Simulation summary

Calculations on gaseous MoF5(NH2)⁻ (doublet, anion of: amidopentafluoromolybdenum) with ωB97X-D3(BJ) yield a Hirshfeld charge on the Mo atom of 0.83 e, a least positive Hirshfeld charge on one F atom of -0.38 e, a most positive Hirshfeld charge on one F atom of -0.30 e, a Hirshfeld charge on the amido ligand of -0.18 e, a Hirshfeld spin population on the Mo atom of 0.82 and a lowest Hirshfeld spin population on one F atom of 0.00. Calculations on gaseous Mo(CO)3⁺ (doublet, cation of: tricarbonylmolybdenum) with ωB97X-D3(BJ) yield a Hirshfeld charge on the Mo atom of 0.77 e, a least positive Hirshfeld charge on one carbonyl ligand of 0.05 e, a most positive Hirshfeld charge on one carbonyl ligand of 0.09 e, a Hirshfeld spin population on the Mo atom of 0.78, a lowest Hirshfeld spin population on one carbonyl ligand of 0.05 and a highest Hirshfeld spin population on one carbonyl ligand of 0.08.